First-principles data

| Crystal | Symmetry | Case | Functional | Remark | Result |
|---|---|---|---|---|---|
| PbSn2S2Se | Cmc21 | (110) surface, 17.0 Å film | GGA-PBEsol | doubtful: the cells may differ in a second way, such as a distortion that only some of them made, so their differences needn't come from the stated change | CBM depth below vacuum 3.76 eV |
| tetragonal Ta₄Nb₃V | P4/mmm | - | r²SCAN | - | density of states N(E) averaged over approximately EF ± 0.4 eV 1.377 states/eV per atom |
| cubic Ta₃Al₂C | P4₁32 | - | LDA | doubtful: it includes the strain energy of another functional's geometry | heat of formation -0.47 eV atom⁻¹ |
| (10-10)-oriented hexagonal Mg₂Ni₃In surface | P6₃/mmc | 8.8 Å film | r²SCAN | - | calculated energy gap 0.00 eV |
| (010)-oriented orthorhombic Al₂BAs₃ surface | Imm2 | 17.1 Å film | optPBE-vdW | - | ionization potential (IP) 4.80 eV |
| tetragonal Y₄Ga₂N | I4/mmm | - | vdW-DF3-opt2 | - | density of states N(E) averaged over approximately EF ± 0.2 eV 0.549 states/eV per atom |
| monoclinic ordered ZnSe₀.₁₂₅Te₀.₈₇₅ | Cm | neutral Zn vacancy (site 4 of 6), 32-atom cell, from the pure elements | r²SCAN | doubtful | defect formation energy 2.53 eV |
| Rb3NiF7 | P4/mbm | neutral Rb interstitial, 44-atom cell | HSE12s | doubtful | calculated maximum bandgap in the neighbourhood of the Fermi energy 1.253 eV |